DFT results

r²SCAN gives NiO [Fm-3m] (remark: not the ground state) a total magnetic moment per atom of 1.00 Bohr magnetons per atom.
LAK predicts that Nb4W2C3 [C2/m] has a N(E) within ~0.2 eV of E_F of 0.400 states/eV per atom.
LAK predicts that YbZnS2 [R-3m] (remark: 4f levels left out) has a calculated smallest valence-to-conduction band gap at the same k-point of 3.589 eV.
PET-OMat-S (machine-learned potential) gives TaMo [Cmmm] (+1.5% biaxial strain in the (100) plane) a strain energy per atom of 7.545 meV atom⁻¹ and an average in-plane stress (tensile positive) of 4.732 GPa.